DFT results

Ge3Sb2SeTe5 [Cm], neutral Te vacancy (site 5 of 5), 33-atom cell by r2SCAN-L -> D(E) averaged from about 0.4 eV below to about 0.4 eV above E_F 0.406 states/eV per atom